Simulation summary

ordered V₃W₀.₅Mo₀.₅ in Amm2, neutral point defect Hᵢ, 32-atom simulation cell
functional: r²SCAN+SOC
N(E) within ~0.4 eV of EF: 1.152 states/eV per atom

ordered Hf₀.₂₅Zr₀.₅Ti₀.₂₅Si₂ in Amm2
functional: rev-vdW-DF2
N(E) within ~0.4 eV of EF: 0.281 states/eV per atom

B2 PdCu in Pm-3m, Cd substituting for Cu, 1 in 16
functional: HSE12
remark: doubtful
N(E) within ~0.4 eV of EF: 0.181 states/eV per atom

Ba₂RhPdGa in P4/nmm, neutral point defect V_Ga, 30-atom simulation cell
functional: r²SCAN+SOC
N(E) within ~0.4 eV of EF: 0.458 states/eV per atom

Sc₄As₃Se in Pm3̄m, point defect Br_Se, 1/4 substitution
functional: PBEsol
N(E) within ~0.4 eV of EF: 0.277 states/eV per atom

Si₄C₃Ge in Pmn2₁, neutral point defect V_Ge, 32-atom simulation cell
functional: optB88-vdW
N(E) within ~0.4 eV of EF: 0.110 states/eV per atom

L10 CoPt in P4/mmm, Si substituting for Pt, 1 in 16
functional: r2SCAN
N(E) within ~0.4 eV of EF: 0.786 states/eV per atom
degree of spin polarisation around EF: -64.19 %
net μ_spin per cell: 38.07 μB
largest local spin magnetic moment μ_spin: 2.187 μB

Y3Pd2Ga in P4/mmm, La substituting for Y (8-fold site), 1 in 12
functional: WC
N(E) within ~0.4 eV of EF: 0.647 states/eV per atom

Nb6WCN6 in P3m1, Ta substituting for Nb (site 2 of 6), 16.7% Ta
functional: r²SCAN+SOC
N(E) within ~0.4 eV of EF: 0.127 states/eV per atom

CoAlSi in F4̄3m, point defect Cu_Co, 1/8 substitution
functional: HSE12
N(E) within ~0.4 eV of EF: 0.406 states/eV per atom

PdHF₆ in C2/m, neutral point defect V_Pd, 32-atom simulation cell
functional: r²SCAN+D3(BJ)
N(E) within ~0.4 eV of EF: 0.842 states/eV per atom

Ca₃IrSn₃ in P1̄, neutral point defect V_Ca (8-fold site), 28-atom simulation cell
functional: LDA
N(E) within ~0.4 eV of EF: 0.504 states/eV per atom

Y3Pt2Zn9 in C2/m, neutral Zn vacancy (8-fold site), 28-atom cell
functional: r2SCAN
N(E) within ~0.4 eV of EF: 0.465 states/eV per atom

TiW₂ in I4/mmm, neutral point defect Oᵢ, 27-atom simulation cell
functional: PBEsol
N(E) within ~0.4 eV of EF: 0.752 states/eV per atom

Mg₁₄InBi in P6̄m2
functional: HSEsol
N(E) within ~0.4 eV of EF: 0.358 states/eV per atom

Mg₄Sn₃ in Immm
functional: r2SCAN
N(E) within ~0.4 eV of EF: 0.373 states/eV per atom